* Sr2CoZnO2Se2 in P3m1, -1% uniaxial strain along [11-20]: HSE (remark: not the ground state) volume 21 Å^3/atom
* SnSiGe<sub>2</sub> in P3m1, under an applied pressure of 6 GPa: r²SCAN volume 23 Å^3/atom
* HfZr2S2Se2Te2 in Cm: rVV10 volume 27 Å^3/atom
* RbCsBr<sub>2</sub>F<sub>2</sub> in I4mm, under an applied pressure of 2 GPa: DFT-LDA volume 25 Å^3/atom